| formula | space group | theory | remark | E_form [eV per atom] | lab value |
|---|---|---|---|---|---|
| Sr2HfTe4 | Pbam | LDA | doubtful: it includes the strain energy of another functional's geometry | -1.31 | - |
| Ta2MoGe2Si4 | C2 | vdW-DF-cx | doubtful: it includes the strain energy of another functional's geometry | -0.37 | - |
| MgPb2S2Se | P3m1 | r2SCAN+rVV10 | doubtful: it includes the strain energy of another functional's geometry | -0.97 | - |
| Cr4N | Fdd2 | MACE-MPA-0 (machine-learned potential) | - | -0.15 | - |
| ordered CdSiSb1.5As0.5 | C2 | PBEsol | - | 0.06 | - |
| Mg2LaInSi | I4mm | r²SCAN | - | -0.45 | - |
| Fe2Sc4Si3Ge | Cm | MACE-MPA-0 (machine-learned potential) | - | -0.69 | - |
| CuAg3Ge4P4S4 | R3m | HSE06 | doubtful: it includes the strain energy of another functional's geometry | -0.17 | - |
| Ir5Co4 | I4/mmm | HSE06 | not the ground state; doubtful: it includes the strain energy of another functional's geometry | 0.05 | - |
| TaSn | P2_13 | PBEsol | - | -0.02 | - |
| BaH4O2Br2 | C2/c | MACE-MPA-0+D3(BJ) (machine-learned potential) | - | -1.70 | formation enthalpy -1365 kJ/mol (monoclinic, 298 K) |
| Rb2CdPb | Cmcm | PET-OMat-S (machine-learned potential) | - | -0.17 | - |
| ordered LiBa0.5Sr0.25Ca0.25Bi | C2/m | PET-OMat-S (machine-learned potential) | - | -0.81 | - |
| Sr2Pd3CuZn4 | P-4m2 | HSE06 | - | -0.52 | - |
| A-site-ordered perovskite Cu3AgV4O12 | - | r²SCAN | - | -1.88 | - |
| Pb3SSeTe | C2/m | MS-B86bl | doubtful: it includes the strain energy of another functional's geometry | -0.41 | - |
| MnP-type VS | - | r²SCAN | - | -1.06 | VS (phase not stated): formation enthalpy -188 kJ/mol (298 K) |
| LiGdO2 | Pnma | SevenNet-0 (machine-learned potential) | - | -2.90 | - |
| TaCoGe | P-43m | optPBE-vdW | doubtful: it includes the strain energy of another functional's geometry | -0.10 | - |
| ordered ZnAl1.5Ga0.5Se4 | R-3m | HSE06 | - | -0.88 | - |
| BaAuGe2 | Cmcm | PBEsol | - | -0.58 | - |
| Co6Ge2Si | P-62m | r2SCAN+rVV10 | - | -0.08 | - |
| Ba3Ta2TiO9 | P-3m1 | r²SCAN | - | -3.31 | - |
| Ti6InGaSe | F-43m | PBEsol | - | -0.35 | - |